r²SCAN+rVV10 gives a surface Al atom (bonded to 3 N, and to O of the adsorbate; 0.1 Å below the adsorbate-free surface's top heavy atom) beside intact adsorbed EtOH on bare AlN(10-10) (coverage 1.08 per nm²) (remark: at best metastable, as a reacted form is lower) a distance from Al to its nearest bonded N neighbour of 1.80 Å, a longest Al–N bond length of 1.87 Å and a r(Al_surf–O_ads) of 1.90 Å.
HISS predicts that the Cl dopant at the O site of amorphous Ga-Zn-O with cation ratio Ga:Zn = 1:2 (O site, host d(O–Zn) = 1.90, 1.92, 1.95, 2.04 Å, E_F = E_CBM, μ = ½E(Cl2) and ½E(O2)) (remark: a learned potential made the glass; not checked against measurements; one site in one model) has an energy required to form the defect in charge state -1 of 2.50 eV.
harmonic transition-state theory on rev-vdW-DF2 predicts that the reaction Ta(N(CH3)2)* + H* → Ta* + HN(CH3)2* on N-terminated ε-TaN(10-11) (remark: this method missed its lab check on barriers; the saddle is only one stage's, and another may be higher; DFT didn't follow the whole path) has a log10 of the forward reaction rate per site in s⁻¹ at unit coverages and 200 °C of -13.8, a log10 of the forward reaction rate per site in s⁻¹ at unit coverages and 300 °C of -9.3, a log10 of the forward reaction rate per site in s⁻¹ at unit coverages and 400 °C of -6.1 and a log10 of the reverse rate coefficient in s⁻¹ per surface site at 300 °C, for unit coverages of the reacting species of 3.6.
PBEsol on r²SCAN geometries predicts that vacancy-assisted gold migration in moly disilicide (I4/mmm) (replacing silicon, with a silicon-site vacancy as its partner) (remark: the same calculation in r2SCAN missed its lab check; may not be converged with the cell's size) has a diffusion activation energy at constant vacancy concentration of 0.87 eV.
r²SCAN predicts that Zr on In's site next to a vacancy of In in bixbyite In2O3 (Ia-3) (charge -2, on the In site with 6 O at 2.18 Å and the In site with 6 O at 2.13 to 2.23 Å, atom: O with 1 Zr at 2.06 Å and 2 In at 2.07 to 2.11 Å, 2.1 Å from the defect) has an O Bader charge q (ground state) of -1.28 e and a Δq_Bader(O) relative to the pristine bulk of 0.01 e.
r²SCAN gives Al (Fm-3m) (in compression along [110], other stresses relaxed) (remark: not checked against measurements; in r2SCAN an instability sets in before the peak; the crystal gives way abruptly) a theoretical compressive strength at the first true-stress peak of 125.5 GPa and an engineering compression strain ε_peak corresponding to the peak stress of 25 %.
r²SCAN-D4/SMD//B3LYP-D4 predicts that the reaction producing In(OH)2(OOH)(H2O) plus Zn(OH)2(H2O)2 from Zn(OH)(OIn(OH)2(H2O))(H2O)2 and H2O2 in aqueous medium (undissociated solutes at 1 mol L⁻¹ in pure water, no explicit solvent molecules) (remark: checked against only a few measurements) has a ΔG at 25 °C of 73.7 kJ mol⁻¹.
HSE06 on r²SCAN geometries predicts that a Zn atom (bonded to 4 O at 1.95 to 2.02 Å) in amorphous multicomponent oxide with In, Ga and Zn cations in a mole ratio of 2:1:2 (quenched sample no. 3, free of defects) (remark: such values missed their lab check; a learned potential made the glass; the sign means little, as η is near 1) has a ⁶⁷Zn NMR quadrupolar coupling parameter C_Q of -14.6 MHz.
optB88-vdW//rev-vdW-DF2 predicts that RhI* ⟶ Rh* + I* at the Si-terminated RhSi(011) surface (MnP structure, lattice constants b < a < c) (remark: the same calculation in rev-vdW-DF2 missed its lab check; the top lies below the separated reactants or products) has an activation barrier relative to the adsorbed reactant of 0.50 eV.
r²SCAN predicts that a Si_Hf-V_O pair in monoclinic hafnium(IV) oxide (P21/c) (charge -2, on the O site with 3 Hf at 2.04 to 2.14 Å, atom: Si with 2 O at 1.76 to 1.79 Å and 1 Hf at 2.81 Å, part of the defect) has a Si Bader charge q (ground state) of 0.99 e.
optB88-vdW//r²SCAN+rVV10 predicts that the reaction Hf(OiPr)4 → C12H27HfO4* + H* (by C-H scission, with the H going to the surface's N; Hf(OiPr)4 = tetraisopropoxohafnium) on bare TiN(100) (1.78 nm² cell) (remark: not checked against measurements) has a ΔE_r for forming the adsorbed products from the non-interacting reactants of -2.67 eV.
r²SCAN + transition-state theory with a kT/h prefactor gives a Si dangling bond (backed by two Si and one Ge, a centre of the Pb family) near the interface of SiO2 on fully strained Si0.75Ge0.25(001) (a_∥ = a_Si) (0.9 Å into the Si0.75Ge0.25 from interface 1, total charge 0, reaction: Si• + H2 → Si-H + H) (remark: one path at one site in one model; the released atom ends up bonded, not free; the same calculation in HSE06 missed its lab check) a lg(k_f/s⁻¹), ZPE-corrected, at 125 °C of 0.3 and a lg(k_f/s⁻¹), ZPE-corrected, at 400 °C of 5.7.
rev-vdW-DF2//r²SCAN+rVV10 gives the etch step (*Ge)2(*GeH)GeH + H2(g) → (*Ge)2GeH2 + *GeH2 (H2 breaking the Ge-Ge dimer bond) on Ge(100)-(2×1), with one H on each dimer atom (1.28 nm² cell) (remark: r2SCAN+rVV10 missed its lab check on barriers) an intrinsic activation barrier (referenced to the adsorbed reactants) of 1.83 eV, a relative TS energy (separated reactants = 0) of 1.81 eV and a back-reaction barrier of 1.72 eV.
LAK + Landauer transport predicts that the asymmetric 35.4° grain boundary (1 -4 1)/(-11 -4 5) (Σ27) in fcc Cu (remark: the same calculation in r2SCAN missed its lab check) has an area-specific resistance of 0.171 fΩ m², an average electron reflection coefficient of 16.2 % and a Landauer G/A of 0.9458 ×10¹⁵ S/m².
ωB97M-V//ωB97X-D3(BJ) gives rearranged TiOI2⁺ → TiI2 + O⁺ (gas phase) (remark: not checked against measurements; unsure, as CCSD(T) disagrees) a D(0 K) of 10.57 eV.
GGA-PBEsol gives the band of the skeletal bend at N bonded to two C and Si (mixed with the skeletal bend at Si bonded to two C, N and O; one mode per cell) at the reacting site after the step O-H* + SiMe3(NMe2) → O-SiMe2(NMe2)* + CH4 on a-SiO2 terminated by OH at an areal density of 4.1 nm⁻² (in-plane cell area of 1.5 nm²) (remark: not checked against measurements; one small patch, and a learned potential made the glass; the product may have lower forms; less sure, as it couples to atoms that were held; rough, from few k-points) a total in-plane IR intensity per cell (both components added) of 200 km/mol.
r²SCAN+rVV10 on rev-vdW-DF2 geometries predicts that an ordered monolayer of the phosphonic acid C11H25O4P (R-PO(OH)2 → RPO3H* + ½ H2, R = 11-hydroxyundecyl) on clean Co(0001) single-crystal surface (molecules packed at 4.76 per nm², 1 to a cell) (remark: not checked against measurements; uncertain by about 0.2 μB) has a change in spin moment of the ferromagnetic slab upon adsorption of 0.3 μB per molecule.
LAK on r²SCAN geometries gives an O atom (bonded to 2 In and 1 Ga; 3.19 Å from the defect) at interstitial H (charge +1; as a hydroxyl; nearest metals Ga at 2.5 Å, Zn at 2.5 Å, Zn at 2.9 Å, In at 3.1 Å and In at 3.4 Å) in low-density amorphous InGaZnO4 (5.24 g/cm³) (remark: such values missed their lab check; a learned potential made the glass) a C_Q(¹⁷O) of 4.31 MHz.
ωB97M-V//ωB97X-D3(BJ) gives an intermediate of the gas-phase ligand exchange Ga(CH3)3 + BH3 → GaH(CH3)2 + BH2CH3 (singlet, with both the old and the new bonds) (remark: not checked against measurements) a H(298 K) − ΣH(free reactants, 298 K) of -109.1 kJ mol⁻¹.
LC-ωPBE-D3(BJ)/SMD//B3LYP-D4 predicts that the aqueous oxidation of the Si-H bond of Si(GeH3)(OH)2-H (a cluster model of SiGe) by H2O2 (3 further explicit waters, etchant at 1 mol/L, multistep oxidation) (remark: this method missed its lab check; the change with temperature is unreliable) has a common logarithm of the transition-state theory (TST) rate per bond per second in 1 molar etchant at 80 °C of -9.9.
harmonic transition-state theory on rev-vdW-DF2 gives CoH(PF3)2(ads) → CoH(PF3)(ads) + PF3(ads) on mixed-terminated (Al/Co) CoAl(110) (remark: this method missed its lab check on barriers; a ligand is bound by another atom than usual; the program warned about an electronic state; no saddle, as the path falls straight to the products) a log10 of the reverse rate coefficient in s⁻¹ per surface site at 300 °C, for unit coverages of the reacting species of 8.5.
r²SCAN ΔSCF on r²SCAN+rVV10 geometries gives a Si atom (bonded to 4 F, and to O of the surface) of intact adsorbed SiF4 on amorphous Al2O3 with 7.2 F per nm² (coverage 0.90 per nm²) (remark: not checked against measurements; one small patch, and a learned potential made the glass; the surface is metastable, as it has a lower form; at best metastable, as a reacted form is lower; a bond of the surface opens) a Si 2p3/2 core-level shift with respect to Si bound to 4 F atoms in gaseous SiF4 of -0.73 eV, an initial-state component of the Si 2p3/2 binding energy shift with respect to Si coordinated by 4 F atoms in gaseous SiF4 of 0.88 eV and a final-state relaxation contribution to the Si 2p3/2 chemical shift from silicon bonded to 4 fluorine atoms in the free SiF4 molecule of -1.61 eV.
r²SCAN gives a Zn atom (bonded to 4 O; to 5 O without the defect; 2.29 Å from the defect) at an O vacancy holding two H (charge 0; as two H on metals; the missing O was bonded to 2 Ga and 2 Zn; nearest metals Zn at 1.8 Å, Ga at 2.0 Å, Ga at 2.1 Å, Zn at 2.3 Å and Ga at 3.3 Å) in amorphous oxide of Ga and Zn in the atomic ratio 5:1 (remark: such values missed their lab check; a learned potential made the glass) a ⁶⁷Zn NMR quadrupolar coupling parameter C_Q of -19.5 MHz and an asymmetry parameter of the nuclear quadrupole interaction of 0.48.
r²SCAN gives Zn at the Cu/SiO2 coincidence phase boundary, (111) plane of Cu against the O-terminated (0001) plane of α-quartz SiO2 (0.66 nm² of interface per solute atom, surface cell ratio 4:1, relative rotation 0°, residual SiO2 strain 2.8% / 2.8%) (remark: this method missed its lab check; an idealized interface, with no sites tried inside the SiO2; the conductor would break within itself first; the bare oxygen-rich face may have a lower form) a Rice-Wang ΔW_sep per solute, solute retained on the cleaved Cu surface (< 0 embrittling) of -0.17 eV and a change in work of separation per area for cleavage that leaves the solute on copper of -0.04 J/m^2.
r²SCAN predicts that La,Ce-codoped polar orthorhombic (Pca2_1) Hf0.5Zr0.5O2 with La on 6.25% and Ce on 3.12% of the cation sites and compensating vacancies on 1.56% of the O sites (stress-free, one Zr15Hf14La2CeO63 SQS, monodomain, 1 = long axis, 3 = polarization direction with fluorite as the nonpolar reference) (remark: not checked against measurements) has a piezoelectric stress constant e33 of -1.37 C m⁻², a piezoelectric stress constant e31 of -1.56 C m⁻², a piezoelectric stress constant e32 of -1.52 C m⁻², a piezoelectric stress constant e15 of -0.27 C m⁻² and a piezoelectric stress constant e24 of 0.64 C m⁻².
B3LYP-D4/C-PCM predicts that TS2 of the aqueous MoO2(OH)-OMoO2OH + HF + H3O⁺ reaction (Mo–O cleavage, cluster model of MoO3) (3 further explicit waters, etchant at 1 mol/L, its parts already together, a path on which the metal first binds the new group; at this point: H transfer) has a Mo-O bond distance (bond to the leaving group) of 2.305 Å and an imag. freq. (abs. value) of 407 1/cm.
ωB97M-V with measured sublimation enthalpies and rev-vdW-DF2's formation energy of the solid predicts that the reaction Ti(CH3CH(CH3)O)4(g) + 3/2 [AlI3]2(g) + 5/2 H2(g) → Al3Ti(s) + 4 CH3C(CH3)O(g) + 9 HI(g) (remark: this method missed its lab check) has a reaction enthalpy at 298 K of 14.43 eV.
HSE06-D3//r²SCAN+rVV10 gives InMe3 adsorbed on β-Si3N4(0001) with 6.0 F and 6.0 NH per nm² (coverage 0.67 per nm², intact) (remark: not checked against measurements) a ΔE_ads (negative means binding) of -0.64 eV.
PBE0-D3(BJ)//ωB97X-D3(BJ) gives gaseous LaF2 (name: lanthanum difluoride) (remark: not checked against measurements) a vertical first electron affinity of 0.90 eV.
DD-r²SCAN predicts that a B_C-P_C pair in 4H-carborundum (lowest formation energy configuration for each q) (remark: not checked against measurements) has a P_min (q = 0), lowest principal value of the elastic dipole tensor P_ij (P > 0 for expansion) of 23.6 eV, a median of the three elastic dipole tensor eigenvalues for the defect with charge 0 (positive when the crystal tends to expand) of 24.9 eV and a maximum eigenvalue of the elastic dipole tensor P_ij for q = 0 (positive = expansive) of 25.1 eV.
r²SCAN+rVV10 gives a shorted capacitor of wurtzite AlN (0001) between Pt(111) electrodes (6 cation planes thick, fcc Pt strained to fit the film, abrupt single-domain model, at the interface that the polarization points toward) (remark: not checked against measurements; an electrode reconstructed) a d(outermost film cations–first electrode plane) of 2.36 Å, an electrode rumpling (first atomic layer) of 0.13 Å, an areal Bader charge density of the nearer half of the electrode of -6.89 e/nm², an avg. Bader charge, outermost film N of -2.36 e and a max. height of film N above the film's terminating cation layer of -0.62 Å.
HSE06 on r²SCAN geometries gives a Zn atom (bonded to 4 O at 1.93 to 2.00 Å) in amorphous multicomponent oxide with In, Ga and Zn cations in a mole ratio of 5:1:6 (quenched sample no. 3, free of defects) (remark: such values missed their lab check; a learned potential made the glass) a ⁶⁷Zn NMR quadrupolar coupling parameter C_Q of 22.4 MHz.